Calculated properties

Crystal & Space group & Case & Theory & Result \\
\hline
CaAlSiH & P3m1 & temperature: 300, bands: hse06, carriers: holes, doping: 19 & perturbation theory (r²SCAN) & high-frequency dielectric constant ε$_{∞}$ used in the AMSET calculation 12.1 \\
RbCuMgSe$_{2}$ & I$\bar{4}$m2 & temperature: 300, carriers: holes, doping: 19 & r²SCAN & high-frequency dielectric constant ε$_{∞}$ used in the AMSET calculation 4.9; static dielectric constant ε$_{s}$ (AMSET input) 9.4; effective polar-mode energy E$_{po}$ 18 meV; longitudinal (P-wave) modulus fed into AMSET 55 GPa \\
AcAl2H & P3m1 & temperature: 300, bands: hse06, carriers: holes, doping: 19 & perturbation theory (r²SCAN) & high-frequency dielectric constant ε$_{∞}$ used in the AMSET calculation 36.4 \\
SrS2 & I4/mcm & temperature: 300, carriers: holes, doping: 19 & r²SCAN & high-frequency dielectric constant ε$_{∞}$ used in the AMSET calculation 5.0 \\
BeO & Pbca & temperature: 300, bands: hse06, carriers: holes, doping: 19 & perturbation theory (r²SCAN) & high-frequency dielectric constant ε$_{∞}$ used in the AMSET calculation 2.9 \\
Ge2BiP3 & Pnma & temperature: 300, bands: hse06, carriers: holes, doping: 19 & perturbation theory (r²SCAN) & high-frequency dielectric constant ε$_{∞}$ used in the AMSET calculation 11.9 \\
lithium hexachloroniobate (LiNbCl$_{6}$) & R$\bar{3}$ & temperature: 300, bands: hse06, carriers: holes, doping: 19 & perturbation theory (r²SCAN) & high-frequency dielectric constant ε$_{∞}$ used in the AMSET calculation 4.1 \\
Rb$_{2}$PtSe$_{2}$ & Immm & temperature: 300, bands: hse06, carriers: holes, doping: 19 & perturbation theory (r²SCAN) & high-frequency dielectric constant ε$_{∞}$ used in the AMSET calculation 5.4 \\
SrHgO$_{2}$ & R$\bar{3}$m & temperature: 300, bands: hse06, carriers: holes, doping: 19 & perturbation theory (r²SCAN) & high-frequency dielectric constant ε$_{∞}$ used in the AMSET calculation 3.5 \\
zinc-blende indium phosphide & - & temperature: 300, bands: hse06, carriers: electrons, doping: 19 & perturbation theory (r²SCAN) & high-frequency dielectric constant ε$_{∞}$ used in the AMSET calculation 9.7 \\
LuAgTe2 & P3m1 & temperature: 300, bands: hse06, carriers: electrons, doping: 19 & perturbation theory (r²SCAN) & high-frequency dielectric constant ε$_{∞}$ used in the AMSET calculation 8.7 \\
sulvanite-type copper niobium sulfide & - & temperature: 600, bands: hse06, carriers: electrons, doping: 21 & perturbation theory (r²SCAN) & high-frequency dielectric constant ε$_{∞}$ used in the AMSET calculation 6.3 \\